Computed values

Q: What does SG4 give for Zr4Ag3AuZn8 (Imm2, orthorhombic) (remark: doubtful: it includes the strain energy of another functional's geometry)?
A: The energy of mixing from ZrAuZn2 and ZrAgZn2 in the Cmcm structure is 1.053 meV/atom.